First-principles data

monoclinic Cu2CdMgO4 in Pm by r²SCAN -> average of the 4 shortest interatomic distances from the Cu site 1.965 Å